Computed values

When LiRhS2 [P-3m1] is calculated with r2SCANh, the E_form is -1.04 eV per atom.
When ordered PbZr0.5Ti0.5O3 [R3] is calculated with DFT-HSE06, the calculated minimum vertical gap between the valence and conduction bands is 3.93 eV.
When the Ga3Nb5 (101) surface [I4/mcm] is calculated with DFT-PBEsol, the work function is 4.11 eV.
We ran DFT-r2SCAN on CoPtAl [Cmcm] and found that its largest local moment is 1.76 μ_B, its spontaneous magnetization is 0.00 T, its abs(P(E_F)) is 0.00 % and its ferromagnetic stabilization energy relative to the lowest competing magnetic order is -68 meV per magnetic atom.
When Nd5Th3P8 [R-3m] is calculated with r2SCAN+rVV10 (remark: 4f moments left out), the magnetic moment is 0.00 μB/atom.
When Au2Ta4O11 [Cc] is calculated with an optimally tuned hybrid (PBE-based, with a spin-orbit correction), the calculated difference between the minimum direct gap and the fundamental gap with the optimally tuned hybrid functional is 0.11 eV.
When the Bi2MnO6Sc (010) surface [C2/c] is calculated with DFT-r2SCAN, the surface energy per unit area is 0.88 J/m^2.
When Gd3In5O12 [Ia-3d] is calculated with DFT-r2SCAN, the incompressibility is 141 GPa.
When BaNb2O6 [Pmma] is calculated with DFT-r2SCAN, the magnetic moment is 0.00 μB/atom.
When Rb2Li2GeO4 [P-1] is calculated with DFT-HSE06, the calculated band gap is 5.29 eV.
When wurtzite-stannite Cu2GeS4Zn [Pmn2_1] is calculated with DFT-r2SCAN, the mass density is 4.40 g/cc, the E_hull (compound itself excluded from the hull) is 6 meV atom⁻¹ and the cohesive energy (E_coh) is 3.67 eV per atom. In the lab, it shows a density of 4.35 g/cm³ (orthorhombic).
When Nd(HCO2)(SO4)·H2O [P4_1] is calculated with r2SCAN+rVV10 (remark: 4f moments left out), the magnetic moment is 0.00 μB/atom.
When CaCuAs2 [Pnma] is calculated with linear response in r2SCAN, the λ_ep is 0.55.
We ran r2SCAN+rVV10 on RbSb2Sn2 [R-3m] and found that its magnetic moment is 0.00 μB/atom.
When the Fe3Ga4 (110) surface [C2/m] is calculated with DFT-r2SCAN, the surface energy per unit area is 1.52 J/m^2.
We ran DFT-r2SCAN on B3Mn2 [Cmcm] and found that its shear modulus μ is 161 GPa and its tensile modulus is 368 GPa.
When BaCaPb [Pnma] is calculated with DFT-r2SCAN, the mass density is 5.47 g/cc, the E_hull (compound itself excluded from the hull) is -54 meV atom⁻¹ and the cohesive energy (E_coh) is 3.10 eV per atom.
When Ge7Ir3 [Im-3m] is calculated with r2SCAN, intrinsic part, bands filled at 300 K, the unconventional spin Hall conductivity (r²SCAN, spin polarisation along the spin flow) is 0 ħ/e S/cm and the r2SCAN SHC is 35 ħ/e S/cm.
When Bi2Ca4O9 [P-3c1] is calculated with a fit to the RPA's screening (on r2SCAN's bands), the screening wave vector is 1.36 Å⁻¹.
When SrIrO4 [C2/c] is calculated with DFT-r2SCAN (remark: without LO-TO splitting), the maximum zone-center phonon frequency (no LO-TO splitting) is 779 1/cm.
We ran r2SCANh, of the electrons alone, at long wavelengths on LuInO3 [Ibca] and found that its n is 1.962 and its birefringence δ is 0.004.
We ran DFT-r2SCAN on the Al3Au2La (20-21) surface [P6/mmm] and found that its work function is 3.90 eV.
We ran AMSET without the carriers' screening of phonons (r2SCAN's bands fitted to HSE06's, with spin-orbit coupling) on LuO6SbSn [P312] and found that its polar optical phonon (POP) fraction of intrinsic electron scattering at 900 K is 98 %, its thermoelectric power factor (PF) anisotropy ratio, best/worst axis, with electron doping optimised for the best axis (AMSET, T = 900 K) is 1.3, its peak n-type thermoelectric power factor S²σ at 900 K along the most favorable axis, from AMSET is 2.3 μW/(cm K²), its electrical conductivity at an electron concentration of 10¹⁹ cm⁻³ and 900 K (AMSET) is 15 S/cm and its electron mobility at n = 10¹⁹ cm⁻³ and 900 K (AMSET) is 9 cm²/(V s).
When RbCr3S5 [C2/m] is calculated with DFT-r2SCAN, the average volume per atom is 19.6 Å³/atom.
When B2CrO6Sc [R-3] is calculated with DFT-r2SCAN, the average volume per atom is 9.3 Å³/atom.
When trirutile Fe2O6Te is calculated with DFT-r2SCAN, the shear modulus μ is 98 GPa and the tensile modulus is 252 GPa.
When As4BeCdSn2 [I-42m] (temperature: 300, mass of: Cd, mass: 200.6) is calculated with Boltzmann equation in r2SCAN+rVV10, with Cd's mass set to 200.6, the average lattice thermal conductivity at room temperature (BTE, r2SCAN) with the atomic mass of one element changed is 10.58 W m-1 K-1, the largest eigenvalue of κ_lat (r2SCAN, phonon BTE, T = 300 K, one element's mass altered) is 11.53 W m-1 K-1, the lattice thermal conductivity along the least conductive direction at room temperature (BTE, r2SCAN, one element's atomic mass modified) is 8.66 W m-1 K-1, the r2SCAN-BTE phonon thermal conductivity anisotropy factor (highest/lowest direction) at room temperature after changing the atomic mass of one element is 1.33, the direction-averaged κ_L at room temperature without isotope scattering (r2SCAN phonon BTE, modified atomic mass for one element) is 11.02 W m-1 K-1 and the r²SCAN BTE mode-averaged phonon linewidth normalized by frequency at room temperature with mass substitution on one element is 0.66 %.
We ran r2SCAN+rVV10 on ordered In0.875Al0.125P [F-43m] and found that its E_form is -0.39 eV per atom.
When MnPt7 [Fm-3m] is calculated with r2SCAN, at 300 K with vibrations, the equilibrium volume at room temperature (r2SCAN + phonons) is 15.31 Å³/atom.
When BiGa2Sc5 [I4/mcm] is calculated with r2SCAN, from the optical spectrum, the conduction-electron plasma energy is 1.98 eV.
When the (103) surface of Cd2SnSiP4 [I-4] is calculated with DFT-r2SCAN (remark: may be polar), the surface energy per unit area is 0.84 J/m^2.
We ran DFT-r2SCAN on the (111) surface of BaMg2F6 [Pnma] and found that its surface energy per unit area is 0.71 J/m^2.